Calculations on tetragonal DyCuSi₃ (space group I4mm, tetragonal) with r2SCAN yield a volume of 16.5 Å³/atom.

Calculations on triclinic Tl₅TeI₃ (space group P1, triclinic) with r2SCAN+rVV10 yield a volume of 39.1 Å³/atom.